Calculated properties

At the r2SCAN level, NbO2F (niobium dioxyfluoride) [Ima2, #46] (remark: signs depend on the cell's orientation) shows a r33 of -62.3 pm/V, a r51 of -26.7 pm/V, a r23 of -22.7 pm/V, a r13 of -10.8 pm/V and a r42 of -8.50 pm/V. At the r2SCAN level, La2SrF8 [Cm, #8] (remark: signs depend on the cell's orientation) shows a r62 of 0.11 pm/V, a r51 of 0.09 pm/V, a r23 of 0.07 pm/V and a r31 of -0.03 pm/V. At the r2SCAN level, AlCd2AgS4 [I-42m, #121] (remark: signs depend on the cell's orientation) shows a r41 of 2.79 pm/V and a r63 of 2.47 pm/V. According to r2SCAN, BaP10 [Cmc21, #36] (remark: signs depend on the cell's orientation) has a r33 of -1.23 pm/V, a r42 of 0.80 pm/V, a r13 of -0.59 pm/V, a r23 of 0.24 pm/V and a r51 of 0.03 pm/V. According to r2SCAN, MgAgAs-type hafnium nickel tin (remark: signs depend on the cell's orientation) has a r41 of 1.06 pm/V. At the r2SCAN level, defect chalcopyrite mercury thiogallate (remark: signs depend on the cell's orientation) shows a r41 of -5.11 pm/V, a r63 of -4.84 pm/V, a r51 of 0.86 pm/V and a r13 of 0.74 pm/V. According to r2SCAN, InAg2BS4 [I-4, #82] (remark: signs depend on the cell's orientation) has a r51 of 3.14 pm/V, a r41 of -3.02 pm/V, a r13 of 2.95 pm/V and a r63 of -2.25 pm/V. According to r2SCAN and r2SCAN+rVV10, Bi2MgSr2 [Cmc21, #36] (remark: signs depend on the cell's orientation) has a r23 of 2.03 pm/V, a r42 of 1.17 pm/V, a r33 of 0.66 pm/V, a r13 of 0.60 pm/V and a r51 of -0.25 pm/V.